DFT results

Formula  Symmetry  Functional  ΔE to next VB (same spin) [eV]
cubic iron mononitride (FeN)  No. 216  r2SCAN  0.60